Computed values

the appearance of Br⁺ from gaseous RhBr$_{4}$ under electron impact (co-products: RhBr$_{3}$ + 2 e⁻) was studied in r²SCAN-D4//ωB97X-D3(BJ) (remark: not checked against measurements; a ground state's spin is unsure), where its thermochemical threshold energy at 0 K equals 13.94 eV.